Formula  Case  Functional  Remark  Result
bare W(110)  reaction C5H7N2* + H2 → IMe + H* at a full inhibitor layer of 1,3-dimethylimidazol-2-ylidene (bound by IMe → C5H7N2* + ½ H2; 3.4 per nm²), 1.48 nm² cell  rev-vdW-DF2//r2SCAN+rVV10  r2SCAN+rVV10 missed its lab check on layers' densities and losses  energy of the adsorbed products relative to the separated reactants -0.27 eV; E(separated products) − E(separated reactants) 1.46 eV; E_des of the gaseous product 1.73 eV
bare Mo(110) slab  reaction MoF6 → MoF4* + F* + F* at a full inhibitor layer of aniline (bound by aniline → C6H6N* + ½ H2; 2.6 per nm²), 1.54 nm² periodic slab, gas held at 10 Pa  transition-state theory on optB88-vdW//r2SCAN+rVV10  not checked against measurements; each molecule is taken to wait as the bound ion; the adsorbed precursor is ionized, so this holds only at about one per cell; the inhibitors move aside, over an unknown barrier; the product can fall back, so it assumes a further step that takes 1 s; with estimated vibrations  log10 of the net rate per site in s⁻¹ at 250 °C, ignoring competing reactions 2.6; log10 of the net rate per site in s⁻¹ at 400 °C, ignoring competing reactions 2.1; log10 of the net rate per site in s⁻¹ at 550 °C, ignoring competing reactions 1.2